First-principles data

HfO<sub>2</sub> (hafnium oxide) [Pca2<sub>1</sub>, #29], N substituting for O (NO), on the O site with 3 Hf neighbours at a mean 2.10 Å, net spin 1 μB at charge 0 and 0 μB at charge -1, in a metastable form at charge -1; DFT-HSE06; (0/-1) level relative to the valence band maximum 2.33 eV; (0/-1) level's depth below the conduction band minimum 3.76 eV
h-BN [P6<sub>3</sub>/mmc, #194], O substituting for N (ON), net spin 0 μB at charge +1 and 1 μB at charge 0; DD-r2SCAN; (+1/0) level relative to the valence band maximum 5.37 eV; (+1/0) level's depth below the conduction band minimum 1.37 eV; vs experimental value: BN (h-BN, P63/mmc): defect level below the conduction band 0.6 eV (for O, donor, O on N site); BN (hexagonal, P63/mmc): defect level below the conduction band 0.56 eV (for O, donor, O on N site, temperature-dependent resistivity)
anatase (TiO<sub>2</sub>), vanadium substituting for Ti, net spin 1 μB at charge +2 and 0 μB at charge +1; HISS (remark: the same atoms are lower as another defect; the host itself traps this carrier about as well; this method missed its lab check); (+2/+1) level relative to the valence band maximum 1.25 eV; (+2/+1) level's depth below the conduction band minimum 3.21 eV
α-Al<sub>2</sub>O<sub>3</sub>, C-vacancy pair (CAl–VO), net spin 1 μB at charge +2 and 0 μB at charge +1; DD-r2SCAN (remark: one charge is never the lowest (negative U)); (+2/+1) level relative to the valence band maximum 3.83 eV; (+2/+1) level's depth below the conduction band minimum 6.32 eV
4H-SiC, Mg-H pair (Mg<sub>Si</sub>–H<sub>i</sub>), on the quasi-cubic site of Si, net spin 1 μB at charge 0 and 0 μB at charge -1; DFT-r2SCAN (remark: this method missed its lab check); (0/-1) level relative to the valence band maximum 0.42 eV; (0/-1) level's depth below the conduction band minimum 2.18 eV
rutile GeO<sub>2</sub>, Ta substituting for Ge (TaGe), net spin 0 μB at charge +1 and 1 μB at charge 0; DD-r2SCAN; (+1/0) level relative to the valence band maximum 4.18 eV; (+1/0) level's depth below the conduction band minimum 0.82 eV
alpha-quartz SiO<sub>2</sub>, F-Mg pair (FO–MgSi), in its lowest form at each charge; HSEsol (remark: its two charges lie on unlike sites or axes; not checked against measurements); (0/-1) level relative to the valence band maximum 1.87 eV; pressure coefficient of the (0/-1) charge transition level with respect to the valence band edge 11 meV/GPa; pressure dependence of the (0/-1) level depth below E<sub>C</sub>, d(E<sub>C</sub> − E<sub>T</sub>)/dP 93 meV/GPa
amorphous Zr<sub>2</sub>Al<sub>2</sub>O<sub>7</sub> with one added Mo atom, mean over cells' lowest sites; DD-PBE0 on r2SCAN geometries (remark: not checked against measurements; a learned potential made the glass); (+5/+4) level relative to the valence band maximum 2.30 eV
ordered Sc<sub>0.125</sub>Al<sub>0.875</sub>N [Cm, #8], Ir substituting for Al (IrAl), an ordered alloy, on the 2a site with 4 N neighbours at a mean 1.91 Å; G₀W₀@r2SCAN + r2SCAN relaxation energies (remark: spin-orbit coupling matters here, and is left out; less sure for a partly filled d or f shell; a charge may not be stable; an unsure finite-size correction; the host's gap may be too narrow; not converged with the cell's size; not checked against measurements); (-3/-4) level relative to the valence band maximum 5.56 eV
InGaZnO4 [P2/m], Sn on Ga's site next to Zn on Ga's site, with its cations ordered, net spin 1 μB at charge +1 and 0 μB at charge 0; DFT-r2SCAN (remark: one charge would lose its carrier to a band; depends on the cell's size; this method missed its lab check); (+1/0) level relative to the valence band maximum -0.10 eV; (+1/0) level's depth below the conduction band minimum 1.89 eV
ordered Mg<sub>0.125</sub>Zn<sub>0.875</sub>Se [F-43m, #216], In substituting for Zn (InZn), an ordered alloy, on the 4b site with 4 Se neighbours at a mean 2.47 Å; DD-RSH-CAM (remark: a lower state may be missing; a charge may not be stable; this method missed its lab check); (+1/0) level relative to the valence band maximum 3.08 eV; (+1/0) level's depth below the conduction band minimum 0.12 eV; (0/-1) level relative to the valence band maximum 3.10 eV; (0/-1) level's depth below the conduction band minimum 0.10 eV
ordered In<sub>0.25</sub>Al<sub>0.75</sub>As [P-43m, #215], N substituting for As (NAs), an ordered alloy; r2SCAN with HSE06 band edges (remark: a charge may not be stable); (0/-2) level relative to the valence band maximum 2.10 eV; (0/-2) level's depth below the conduction band minimum 0.05 eV
MgO [Fm-3m], C on O's site, net spin 1 μB at charge +3 and 2 μB at charge +2, in a metastable form at charge +2; HISS (remark: it has rearranged away from the named sites; one charge is never the lowest (negative U); this method missed its lab check); (+3/+2) level relative to the valence band maximum 4.73 eV; (+3/+2) level's depth below the conduction band minimum 3.09 eV
zinc-blende GeSi [F-43m], Ce on Ge's site; DD-RSH-CAM (remark: a charge may not be stable; not converged with the cell's size; less sure for a partly filled d or f shell; not checked against measurements); (+1/0) level relative to the valence band maximum 0.32 eV; (+1/0) level's depth below the conduction band minimum 0.69 eV; (0/-1) level relative to the valence band maximum 0.36 eV; (0/-1) level's depth below the conduction band minimum 0.64 eV
zinc-blende GaAs [F-43m], Cu on Ga's site, net spin 2 μB at charge 0 and 1 μB at charge -1; DD-r2SCAN; (0/-1) level relative to the valence band maximum 0.27 eV; (0/-1) level's depth below the conduction band minimum 1.08 eV; vs experimental value: GaAs (zincblende, F-43m): defect level above the valence band 0.145 eV (for Cu, acceptor), defect level above the valence band 0.15 eV (for Cu, acceptor)
vacancy of In beside an adatom of H in free-standing monolayer InSe; rev-vdW-DF2 (remark: one charge is never the lowest in HSE06 (negative U); a lower state was found; such values missed their lab check); (+2/+1) level relative to the valence band maximum -0.21 eV; (+2/+1) level's depth below the conduction band minimum 1.68 eV; ε(+2/+1) − E<sub>vac</sub> -6.37 eV
CaF<sub>2</sub> (calcium fluoride) [Fm-3m, #225], vacancy-vacancy pair (VF–VF), in its lowest form at each charge; DFT-r2SCAN (remark: not checked against measurements); (+1/0) level relative to the valence band maximum 6.31 eV; pressure coefficient of the (+1/0) charge transition level with respect to the valence band edge 5 meV/GPa; pressure dependence of the (+1/0) level depth below E<sub>C</sub>, d(E<sub>C</sub> − E<sub>T</sub>)/dP 62 meV/GPa
Aurivillius-phase SrBi<sub>2</sub>Ta<sub>2</sub>O<sub>9</sub> [Cmc2<sub>1</sub>, #36], Pt substituting for Ta (PtTa); DFT-HSE06 (remark: spin-orbit coupling matters here, and is left out; less sure for a partly filled d or f shell; the carriers may be the host's own; a charge may not be stable; the host's gap is unsure); (+4/+1) level relative to the valence band maximum 0.49 eV; (+4/+1) level's depth below the conduction band minimum 3.27 eV
rutile SnO<sub>2</sub>, Ni substituting for Sn (NiSn), in its lowest form at each charge; DFT-HSE06 (remark: the spin is unsure; not checked against measurements); (-1/-2) level relative to the valence band maximum 2.03 eV; pressure coefficient of the (-1/-2) charge transition level with respect to the valence band edge 36 meV/GPa; pressure dependence of the (-1/-2) level depth below E<sub>C</sub>, d(E<sub>C</sub> − E<sub>T</sub>)/dP 19 meV/GPa
wurtzite ZnO [P6<sub>3</sub>mc, #186], S-vacancy pair (SO–VZn), in its lowest form at each charge; DD-r2SCAN (remark: not checked against measurements); (0/-2) level relative to the valence band maximum 2.06 eV; pressure coefficient of the (0/-2) charge transition level with respect to the valence band edge 11 meV/GPa; pressure dependence of the (0/-2) level depth below E<sub>C</sub>, d(E<sub>C</sub> − E<sub>T</sub>)/dP 5 meV/GPa
diamond-cubic Ge [Fd-3m], interstitial vanadium (V, which isn't a vacancy), in its lowest form at each charge; DD-r2SCAN; (+2/+1) level relative to the valence band maximum 0.30 eV; pressure coefficient of the (+2/+1) charge transition level with respect to the valence band edge -13 meV/GPa; pressure dependence of the (+2/+1) level depth below E<sub>C</sub>, d(E<sub>C</sub> − E<sub>T</sub>)/dP 61 meV/GPa
tetragonal BaTiO<sub>3</sub> [P4mm, #99], Mn substituting for Ti (MnTi); DFT-HSE06 (remark: the perfect host is probably unstable at 0 K; less sure for a partly filled d or f shell; a charge may not be stable; the host's gap is unsure; this method missed its lab check); (-2/-3) level relative to the valence band maximum 3.31 eV; (-2/-3) level's depth below the conduction band minimum 0.04 eV
amorphous SnO<sub>2</sub> with one added Ni atom, mean over cells' lowest sites; DFT-r2SCAN (remark: not checked against measurements; a learned potential made the glass; charge or spin leaves the guest in some cells); (+3/+2) level relative to the valence band maximum 0.61 eV
cubic Y<sub>2</sub>O<sub>3</sub> [Ia-3, #206], O interstitial (O<sub>i</sub>), net spin 1 μB at charge -1 and 0 μB at charge -2; DFT-HSE06 (remark: one charge is never the lowest (negative U)); (-1/-2) level relative to the valence band maximum 1.65 eV; (-1/-2) level's depth below the conduction band minimum 4.00 eV